Calculated properties

Interstitial H next to interstitial N in monoclinic HfO2 in P21/c (net spin 1 μB at charge +3 and 0 μB at charge +2, in a metastable form at charge +2) was studied in HISS (remark: the pair isn't bound at some charges; the host also self-traps holes; such values missed their lab check), where its E_em for hole capture at q = +2 (vertical, if radiative) equals 0.42 eV and its vertical photoionisation energy for hole release from charge state +3 equals 4.54 eV.